{"compound": "nitrogen dangling bond with two Si neighbours and one Ga neighbour plus an added H atom, near the interface of Si3N4 grown on the polar faces of Al0.25Ga0.75N", "system": "1.1 Å into the amorphous Si3N4 from interface 1, the metal face, (0001), of Al0.25Ga0.75N against Si3N4", "method": "HSE06 hybrid DFT", "remark": "one site in one model; a lower structure may be missing; the defect moves or rebonds away from this site; not checked against measurements", "H binding energy (positive if bound) relative to interstitial H 5.7 Å into amorphous Si3N4, Fermi level at the CBM of Al0.25Ga0.75N [eV]": -0.99}